According to HSE03+SOC, octachloronaphthalene (space group P2_1/c, #14) has a calculated E_g of 2.85 eV.

At the rev-vdW-DF2 level, ordered TiCl1.5Br1.5 (space group Amm2, #38) ((010) in-plane biaxial strain of +1.5%) (remark: doubtful: the gap is so narrow that the bands may be crossed or inverted) shows a calculated E_g of 0.09 eV.

At the DFT-HSE06 level, ZnSe (space group Fm-3m) shows a calculated E_g of 0.00 eV. As measured, ZnSe (F-43m) has a band gap of 2.7 eV (p-type).

According to DFT-HSE06, hexagonal WC (space group P-6m2) (+3% uniaxial strain along [11-20], other dimensions held) has a calculated E_g of 0.00 eV. When unstrained WC (P-6m2) is measured, the band gap is 0 eV (a metal, no gap).

According to DFT-HSE06, ordered MgS0.4Se0.2Te0.4 (space group Cm, #8) has a calculated E_g of 2.72 eV.

At the SG4 level, Si4 Zr5 (space group R-3m, #166) ((0001) in-plane biaxial strain of +0.75%) shows a calculated E_g of 0.00 eV.

At the GW (G0W0@HSE06) level, Se4 Ti1 Zn2 (space group I-42m, #121) shows a calculated E_g of 2.28 eV.

According to DFT-PBEsol, cesium silver bismuth chloride (space group I4/mmm, #139) has a calculated E_g of 1.54 eV. Experimentally, Cs2AgBiCl6 (elpasolite (double perovskite), Fm-3m) has a band gap of 2.77 eV (powder, indirect).

At the AM05 level, Co1 Fe3 N4 (space group P-43m, #215) ((001) in-plane biaxial strain of +0.5%) shows a calculated E_g of 0.00 eV.

At the MN12-L level, Li4HF3 (space group Pm-3m) shows a calculated E_g of 7.52 eV.

At the DFT-HSE06 level, Ag7 F31 Zr6 (space group R-3, #148) (-0.5% uniaxial deformation along [11-20]) shows a calculated E_g of 4.89 eV.

At the DFT-r2SCAN level, Fe3 Ni1 (space group Immm, #71) (P = 8 GPa) shows a calculated E_g of 0.00 eV.

According to MS1, As1 Ni1 Zn1 (space group F-43m, #216) has a calculated E_g of 0.00 eV.

According to DFT-HSE06, ZrAu2Al (space group P63/mmc) (-2.4% biaxial strain in the (0001) plane, other dimensions held) has a calculated E_g of 0.00 eV.

According to DFT-PBEsol, In5GaTe8 (space group I-4) (at 1.5 GPa) has a calculated E_g of 0.00 eV.

According to HSE06@PBE, ordered Sn0.5Ge0.5Se0.25Te0.75 (space group Cm, #8) (+1.5% shear deformation between [010] and [001]) has a calculated E_g of 0.64 eV.